{"formula": "Ti₄SiBi₂(101) surface", "sg": "I4/mcm", "case": "11.1 Å thin film", "xc": "r2SCAN", "mean distance to the closest neighbouring atom [Å]": 2.613, "slab thickness between the outermost nuclei [Å]": 10.02, "shortest interatomic distance d_min [Å]": 2.457}
{"formula": "Rb2AuBi", "sg": "Cmcm", "xc": "r2SCAN", "E_form [eV atom⁻¹]": -0.5}
{"formula": "CuInSn(100) surface", "sg": "P4/nmm", "case": "11.2 Å thin film", "xc": "r2SCAN+D3(BJ)", "WF [eV]": 4.4}
{"formula": "Sc₆Zr₂O(100) surface", "sg": "C2/m", "case": "17.4 Å thin film", "xc": "HSE06", "calculated bandgap [eV]": 0.0}